DFT results

crystal, symmetry, system, functional, remark, surface energy [J/m²]
tetragonal ordered Sc0.5Al0.5N(001) surface, I4_1/amd, 4.2 Å slab, PBE, doubtful: it includes the strain energy of another functional's geometry, 1.4